Computed values

crystal; symmetry; theory; remark; energy to give off solid Sb [eV per Sb atom]
PdAcSb; F-43m; r2SCAN; the crystal is unstable; 1.32
Ba2CdSb2; Cmc21; r2SCAN+rVV10; -; 1.33
MgBa2Sb2; Ibam; r2SCAN+rVV10; -; 2.23